According to PBEsol, the (100) face of MnP-type PdSi (film thickness 5.6 Å) has a density of states within about 0.2 eV of the Fermi level of 0.474 states/eV per atom. According to r2SCAN, the (110) face of KHg2 (Imma) (film thickness 10.8 Å) (remark: doubtful) has a density of states within about 0.2 eV of the Fermi level of 0.475 states/eV per atom.